When a surface O atom (bonded to 2 Ga, and to Hf of the adsorbate; 0.1 Å below the adsorbate-free surface's top heavy atom; one of 2 alike) beside reacted HfCl4 (split into Cl3Hf (on Ga and O) and Cl (on Ga)) on pristine β-Ga2O3(010) (surface coverage 0.73 nm⁻²) is calculated with r2SCAN+rVV10 (remark: the surface is metastable, as it has a lower form; other products may be lower), the shortest bond length O-Ga is 1.84 Å, the longest bond length O-Ga is 2.01 Å and the bond length O-Hf (to the adsorbate) is 2.09 Å.